First-principles data

According to RPBE//rev-vdW-DF2, the reaction HI* → H* + I* on Mo(110) precovered with 12.5 CO per nm² (1.12 nm² cell) (remark: the saddle is mainly another motion than the bond's breaking) has an activation barrier from the adsorbed reactant of 2.04 eV, a reverse activation barrier from the separately adsorbed products of 1.68 eV and an energy of the transition state relative to the gas-phase reactant of 2.10 eV.
At the rev-vdW-DF2 level, the Ru(dmpd)2* → Ru(CH3C(CH)CHC(CH2)CH3)(dmpd)* + H* step on a ruthenium(10-15) surface precovered with 5.9 NH per nm² (1.69 nm² cell, dmpd: 2,4-dimethylpentadienyl) (remark: this method missed its lab check on clean surfaces' barriers; the layer rearranges into a higher form than its reference, and a lower one may exist; the search may have missed a lower arrangement of the layer) shows an activation barrier from the adsorbed reactant of 0.28 eV and an energy of the transition state relative to the gas-phase reactant of -1.46 eV.
According to r2SCAN+rVV10//rev-vdW-DF2, the reaction Rh(CH2CHCH2)2* → Rh(CH2CHCH2)* + CH2CHCH2* on Rh(100) (remark: the same calculation in rev-vdW-DF2 missed its lab check) has an activation barrier from the adsorbed reactant of 0.33 eV.
At the r2SCAN+rVV10//rev-vdW-DF2 level, the reaction Ir(EtCp)(cod)* → Ir(EtCp)* + cod* on Ir(111) precovered with 1.2 (EtCp) per nm² (1.61 nm² cell, cod: 1,5-cyclooctadiene) (remark: the same calculation in rev-vdW-DF2 missed its lab check on clean surfaces' barriers; a lower path, on which other bonds change too, may exist; DFT didn't follow the whole path) shows an activation barrier from the adsorbed reactant of 2.14 eV and an energy of the transition state relative to the gas-phase reactant of 0.51 eV.
At the rev-vdW-DF2 level, AlCl3I* → AlCl3* + I* on θ-CuAl2(101) (Al/Cu-terminated) (remark: this method missed its lab check) shows an activation barrier from the adsorbed reactant of 0.00 eV.
According to r2SCAN+rVV10//rev-vdW-DF2, the reaction Mo(N(CH3)2)4* → Mo(CH3NCH2)(N(CH3)2)3* + H* on Si-terminated tetragonal MoSi2(112) precovered with 4.8 CH3 per nm² (slab cell with a surface area of 1.65 nm²) (remark: the same calculation in rev-vdW-DF2 missed its lab check on clean surfaces' barriers; the barrier may be too high, as the path starts above the reactants' lowest state) has an activation barrier from the adsorbed reactant of 2.02 eV and an energy of the transition state relative to the gas-phase reactant of 1.15 eV.
According to RPBE//rev-vdW-DF2, the reaction Co(acac)3* → Co(acac)2* + acac* on Si-terminated CoSi2(111) precovered with 6.1 H per nm² (1.49 nm² cell, acac: acetylacetonate) (remark: DFT didn't follow the whole path; the reactant is unbound in this method, so this means little) has an activation barrier from the adsorbed reactant of 0.24 eV.
According to rev-vdW-DF2, formation of cyclo[C(CC)CHCHCHCH]* and H* from cyclo[C(CHC)CHCHCHCH]* on the RuAl(110) facet with Al/Ru termination (remark: this method missed its lab check) has an activation barrier from the adsorbed reactant of 0.75 eV.
According to optB88-vdW//rev-vdW-DF2, hydrogen loss from adsorbed CH3OH (CH3OH* → CH2OH* + H*) on the Si/Ti-terminated C54-TiSi2(131) slab with bulk axes a < b < c (remark: the same calculation in rev-vdW-DF2 missed its lab check; the barrier may be too low, as DFT didn't follow the whole path) has an activation barrier from the adsorbed reactant of 1.12 eV and an energy of the transition state relative to the gas-phase reactant of -0.25 eV.
According to optB88-vdW//rev-vdW-DF2, HCl* dissociation into Cl* and H* on F-precovered, Si-terminated tetragonal WSi2(112) (12.1 F/nm²) (slab cell with a surface area of 1.24 nm²) (remark: the same calculation in rev-vdW-DF2 missed its lab check on clean surfaces' barriers; the surface itself rearranges; the layer has a lower arrangement that the search missed; the layer rearranges into a higher form than its reference, and a lower one may exist; the search may have missed a lower arrangement of the layer; may include a further rebuilding of the surface; the saddle is mainly another motion than the bond's breaking) has an activation barrier from the adsorbed reactant of 0.80 eV.
According to rev-vdW-DF2, the reaction CH3NH2* → CH3* + NH2* on Al-terminated NiAl(100) (remark: this method missed its lab check) has an activation barrier from the adsorbed reactant of 1.80 eV and an energy of the transition state relative to the gas-phase reactant of 0.33 eV.